First-principles data

We ran transition-state theory on r2SCAN+rVV10 on the reaction [C4H9N]H* + HfCl4 → [C4H9N]HfCl3* + HCl at a full inhibitor layer of butylamine (bound by BuNH2 → C4H10N* + ½ H2; 2.5 per nm²) on pristine Ru(0001) (at a gas pressure of 10 Pa, in a 1.57 nm² simulation cell) (remark: not checked against measurements; from a constrained structure, not a true saddle; the products lie above the transition state; the separated products may be too high; with estimated vibrations) and found that its log₁₀ of the net reaction rate per surface site (s⁻¹) at 150 °C, side reactions ignored is -13.5, its log₁₀ of the net reaction rate per surface site (s⁻¹) at 250 °C, side reactions ignored is -10.6 and its log₁₀ of the net reaction rate per surface site (s⁻¹) at 350 °C, side reactions ignored is -8.6.